anhydrous thallium alum (TlAl(SO4)2) (P-3); r²SCAN; total magnetic moment per atom 0.0 μ_B/atom
CsRbPtGe (P21/m); r2SCAN+rVV10; total magnetic moment per atom 0.0 μ_B/atom
LaTc3B2 (P6/mmm); GGA-PBE; total magnetic moment per atom 0.0 μ_B/atom
Na4Zn3Sb2O10 (Cm); r²SCAN; total magnetic moment per atom 0.0 μ_B/atom